Calculated properties

Within DFT-r2SCAN, Co2AgCu2In (P3m1) (remark: doubtful: it includes the strain energy of another functional's geometry) is found to have a ΔE<sub>f</sub> of 0.30 eV per atom.
In2PBi (I-42d) was studied in PET-OMAD-S (machine-learned potential), where its ΔE<sub>f</sub> equals -0.04 eV per atom.